crystal	system	theory	remark	vacuum-level shift on going from the negatively to the positively polarised face [eV]
polar o-phase (Pca21) Hf0.5Zr0.5O2 (101) film with 6 layers of metal ions and vacuum on both sides	P ∥ c, alt. Hf/Zr planes, 1×2 cell, 1 O²⁻ per 74 Å² relocated from (−) face to (+) face	r²SCAN+rVV10	not checked against measurements	0.35